Computed values

With r2SCAN, we obtain for tetragonal AcNiSi3 [No. 107] an E_form of -0.58 eV atom⁻¹.